Computed values

| crystal | symmetry | system | functional | remark | result |
|---|---|---|---|---|---|
| alpha-Al2O3 | R-3c | Ge on Al's site next to Mg on Al's site, in its lowest form at each charge | HSEsol | not checked against measurements | algebraically smallest eigenvalue of Pij, the elastic dipole tensor, in the 0 charge state (positive if the crystal expands) 7.3 eV; intermediate eigenvalue of the elastic dipole tensor in charge state 0 (positive for lattice expansion) 8.9 eV; highest principal component of the elastic dipole tensor, P_max (charge state 0, positive for expansion of the host) 8.9 eV |
| elemental silicon (Si) | - | (B_Si–Se_Si) defect complex, most favourable atomic arrangement for each defect charge | r2SCAN | - | algebraically smallest eigenvalue of Pij, the elastic dipole tensor, in the 0 charge state (positive if the crystal expands) -7.8 eV; intermediate eigenvalue of the elastic dipole tensor in charge state 0 (positive for lattice expansion) -7.8 eV; highest principal component of the elastic dipole tensor, P_max (charge state 0, positive for expansion of the host) -3.9 eV |
| gallium mononitride (GaN) | - | (Be_Ga–H_i) defect complex, most favourable atomic arrangement for each defect charge | HSE06 | not checked against measurements | algebraically smallest eigenvalue of Pij, the elastic dipole tensor, in the 0 charge state (positive if the crystal expands) -5.8 eV; intermediate eigenvalue of the elastic dipole tensor in charge state 0 (positive for lattice expansion) -5.8 eV; highest principal component of the elastic dipole tensor, P_max (charge state 0, positive for expansion of the host) 4.8 eV |
| monoclinic hafnium(IV) oxide | P2_1/c | (Nb_Hf–S_O) defect complex, most favourable atomic arrangement for each defect charge | r2SCAN | not checked against measurements | minimum eigenvalue of the elastic dipole tensor P(q = +1), electron chemical potential at the VBM (positive for a defect that expands the host) -6.0 eV; second-largest principal value of the elastic dipole tensor Pij at q = +1 with the Fermi level at the valence band edge (positive sign for expansion) 2.3 eV; largest eigenvalue of the defect force-dipole tensor at charge +1, with the Fermi level at the valence band edge (positive when the defect expands the lattice) 17.3 eV |
| rutile tin(IV) oxide | P4_2/mnm | (S_O–Vac_O) defect complex, in the lowest-energy configuration along its migration path | r2SCAN | a rival form or path lies close; not checked against measurements | minimum eigenvalue of the elastic dipole tensor P(q = +2), electron chemical potential at the VBM (positive for a defect that expands the host) 10.7 eV; second-largest principal value of the elastic dipole tensor Pij at q = +2 with the Fermi level at the valence band edge (positive sign for expansion) 14.9 eV; largest eigenvalue of the defect force-dipole tensor at charge +2, with the Fermi level at the valence band edge (positive when the defect expands the lattice) 22.7 eV |
| aluminium nitride (AlN) | - | (Be_Al–Ti_Al) defect complex, most favourable atomic arrangement for each defect charge | HSE06 | not checked against measurements | minimum eigenvalue of the elastic dipole tensor P(q = +1), electron chemical potential at the VBM (positive for a defect that expands the host) -2.2 eV; second-largest principal value of the elastic dipole tensor Pij at q = +1 with the Fermi level at the valence band edge (positive sign for expansion) -2.0 eV; largest eigenvalue of the defect force-dipole tensor at charge +1, with the Fermi level at the valence band edge (positive when the defect expands the lattice) 6.7 eV |
| anatase titanium(IV) oxide | I4_1/amd | Au_i center, in the lowest-energy configuration along its migration path | r2SCAN | not checked against measurements | minimum eigenvalue of the elastic dipole tensor P(q = +3), electron chemical potential at the VBM (positive for a defect that expands the host) 15.5 eV; second-largest principal value of the elastic dipole tensor Pij at q = +3 with the Fermi level at the valence band edge (positive sign for expansion) 22.4 eV; largest eigenvalue of the defect force-dipole tensor at charge +3, with the Fermi level at the valence band edge (positive when the defect expands the lattice) 22.4 eV |
| 4H-carborundum | - | (P_C–Sc_Si) defect complex, most favourable atomic arrangement for each defect charge | r2SCAN | not checked against measurements | algebraically smallest eigenvalue of Pij, the elastic dipole tensor, in the 0 charge state (positive if the crystal expands) 16.0 eV; intermediate eigenvalue of the elastic dipole tensor in charge state 0 (positive for lattice expansion) 35.5 eV; highest principal component of the elastic dipole tensor, P_max (charge state 0, positive for expansion of the host) 35.5 eV |
| HfZrO4 | Pc | N on O's site next to Y on Hf's site, an ordered alloy, in its lowest form at each charge | HSE06 | the supercell may bias an open shell's anisotropy; not checked against measurements | minimum eigenvalue of the elastic dipole tensor P(q = +3), electron chemical potential at the VBM (positive for a defect that expands the host) 14.6 eV; second-largest principal value of the elastic dipole tensor Pij at q = +3 with the Fermi level at the valence band edge (positive sign for expansion) 20.2 eV; largest eigenvalue of the defect force-dipole tensor at charge +3, with the Fermi level at the valence band edge (positive when the defect expands the lattice) 24.4 eV |
| cubic diindium trioxide | - | (Zr_In–O_i) defect complex, most favourable atomic arrangement for each defect charge | DD-r2SCAN | not checked against measurements | minimum eigenvalue of the elastic dipole tensor P(q = +1), electron chemical potential at the VBM (positive for a defect that expands the host) 6.1 eV; second-largest principal value of the elastic dipole tensor Pij at q = +1 with the Fermi level at the valence band edge (positive sign for expansion) 7.4 eV; largest eigenvalue of the defect force-dipole tensor at charge +1, with the Fermi level at the valence band edge (positive when the defect expands the lattice) 11.6 eV |
| monoclinic gallium sesquioxide | - | (Hf_Ga–O_i) defect complex, most favourable atomic arrangement for each defect charge | r2SCAN | the pair may not be bound; the supercell may bias an open shell's anisotropy; not checked against measurements | minimum eigenvalue of the elastic dipole tensor P(q = +2), electron chemical potential at the VBM (positive for a defect that expands the host) 12.9 eV; second-largest principal value of the elastic dipole tensor Pij at q = +2 with the Fermi level at the valence band edge (positive sign for expansion) 17.8 eV; largest eigenvalue of the defect force-dipole tensor at charge +2, with the Fermi level at the valence band edge (positive when the defect expands the lattice) 21.3 eV |
| germanium (Ge) | - | (N_Ge–Vac_Ge) defect complex, most favourable atomic arrangement for each defect charge | DD-r2SCAN | the spin is unsure | minimum eigenvalue of the elastic dipole tensor P(q = -1), electron chemical potential at the VBM (positive for a defect that expands the host) -21.6 eV; second-largest principal value of the elastic dipole tensor Pij at q = -1 with the Fermi level at the valence band edge (positive sign for expansion) -21.6 eV; largest eigenvalue of the defect force-dipole tensor at charge -1, with the Fermi level at the valence band edge (positive when the defect expands the lattice) -2.1 eV |
| alpha-quartz silicon(IV) oxide | P3_221 | (Hf_Si–F_i) defect complex, most favourable atomic arrangement for each defect charge | HSE06 | not checked against measurements | minimum eigenvalue of the elastic dipole tensor P(q = -1), electron chemical potential at the VBM (positive for a defect that expands the host) 4.2 eV; second-largest principal value of the elastic dipole tensor Pij at q = -1 with the Fermi level at the valence band edge (positive sign for expansion) 7.4 eV; largest eigenvalue of the defect force-dipole tensor at charge -1, with the Fermi level at the valence band edge (positive when the defect expands the lattice) 16.9 eV |
| gallium monophosphide (GaP) | - | (Cd_Ga–Si_Ga) defect complex, most favourable atomic arrangement for each defect charge | DD-r2SCAN | not checked against measurements | algebraically smallest eigenvalue of Pij, the elastic dipole tensor, in the 0 charge state (positive if the crystal expands) 2.4 eV; intermediate eigenvalue of the elastic dipole tensor in charge state 0 (positive for lattice expansion) 2.9 eV; highest principal component of the elastic dipole tensor, P_max (charge state 0, positive for expansion of the host) 3.1 eV |
| monoclinic ZrO2 | P21/c | Al on Zr's site next to N on O's site, in its lowest form at each charge | r2SCAN | the supercell may bias an open shell's anisotropy; not checked against measurements | minimum eigenvalue of the elastic dipole tensor P(q = +3), electron chemical potential at the VBM (positive for a defect that expands the host) -4.2 eV; second-largest principal value of the elastic dipole tensor Pij at q = +3 with the Fermi level at the valence band edge (positive sign for expansion) 4.5 eV; largest eigenvalue of the defect force-dipole tensor at charge +3, with the Fermi level at the valence band edge (positive when the defect expands the lattice) 6.7 eV |
| c-boron nitride | - | (Mg_B–Si_B) defect complex, most favourable atomic arrangement for each defect charge | r2SCAN | not checked against measurements | minimum eigenvalue of the elastic dipole tensor P(q = +1), electron chemical potential at the VBM (positive for a defect that expands the host) 37.6 eV; second-largest principal value of the elastic dipole tensor Pij at q = +1 with the Fermi level at the valence band edge (positive sign for expansion) 41.7 eV; largest eigenvalue of the defect force-dipole tensor at charge +1, with the Fermi level at the valence band edge (positive when the defect expands the lattice) 43.0 eV |